| compound | space group | case | functional | remark | specific surface energy [J m⁻²] |
|---|---|---|---|---|---|
| Sn3Mg4(110) slab | Immm | film thickness 7.9 Å | vdW-DF2 | doubtful: it includes the strain energy of another functional's geometry | 0.25 |
| InAlTe3 | Cc | (010) surface, 19.3 Å film | PBEsol+D3(BJ) | doubtful: it includes the strain energy of another functional's geometry | 0.59 |
| CuAuCaGe2(100) slab | I-4m2 | film thickness 4.2 Å | DFT (PBEsol) | - | 0.95 |
| Ba2H3I(11-20) slab | P-3m1 | film thickness 8.9 Å | WC | doubtful: it includes the strain energy of another functional's geometry | 0.39 |
| HgCd4Se5(100) slab | I-4m2 | film thickness 8.6 Å | r2SCAN meta-GGA | - | 0.32 |
| IrRuZrSc(110) slab | F-43m | film thickness 9.1 Å | HSE06 hybrid DFT | doubtful: it includes the strain energy of another functional's geometry | 2.35 |
| Sr3GeO(100) slab | Pnma | film thickness 10.6 Å | r2SCAN+D3(BJ)-ATM | - | 0.74 |
| Ca3NiIn3Ge2 | P-62m | (10-10) surface, 6.3 Å film | PET-OMat-S (machine-learned potential) | - | 0.83 |
| Sc2ZrN2 | R-3m | (11-20) surface, 6.4 Å film | DFT (PBEsol) | - | 2.22 |
| SnGaCu2La(100) slab | P4/nmm | film thickness 10.9 Å | HSE06 hybrid DFT | doubtful: it includes the strain energy of another functional's geometry | 1.24 |
| FeLaSi2(100) slab | Cmcm | film thickness 4.1 Å | HSE06 hybrid DFT | doubtful: it includes the strain energy of another functional's geometry | 1.75 |
| V8N(100) slab | P42/mnm | film thickness 12.9 Å | SevenNet-l3i5 (machine-learned potential) | - | 2.52 |